Calculated properties

The Ge–Fe complex (Ge_Ga–Fe_Ga) in wurtzite gallium mononitride [P63mc] (charge +1, spin 5/2, about Cs symmetry, nucleus: Ga with 4 N at 1.94 to 1.95 Å, 3.19 Å from the atom with the most spin, mean of 2 alike) was studied in PBEsol on HSE06 geometries (remark: the isotropic part lacks core polarization), where its ⁶⁹Ga isotropic hyperfine coupling equals 10.0 MHz and its anisotropic part (A∥ − a_iso)/2 of the ⁶⁹Ga hyperfine interaction equals 1.29 MHz.

Within PBEsol on HSE06 geometries, the H–Ti complex (H_i–Ti_Ga) in monoclinic gallium sesquioxide (charge +1, spin 1/2, on the Ga site with 6 O at a mean 2.00 Å, about C1 symmetry, nucleus: Ga with 4 O at 1.83 to 1.88 Å, 3.46 Å from the atom with the most spin) (remark: rough, as it's sensitive to the k-mesh; the isotropic part lacks core polarization) is found to have a ⁶⁹Ga isotropic hyperfine coupling of 16.3 MHz and an anisotropic part (A∥ − a_iso)/2 of the ⁶⁹Ga hyperfine interaction of 0.48 MHz.

A Ga antisite on the P site in zincblende gallium monophosphide (charge +1, spin 3/2, about Td symmetry, nucleus: Ga with 3 P at 2.34 Å and 1 Ga at 2.54 Å, 2.54 Å from the atom with the most spin, mean of 4 alike) was studied in PBEsol on HSE06 geometries (remark: the ground state is unsure; the isotropic part lacks core polarization), where its ⁶⁹Ga isotropic hyperfine coupling equals 69.7 MHz and its anisotropic part (A∥ − a_iso)/2 of the ⁶⁹Ga hyperfine interaction equals 19.6 MHz.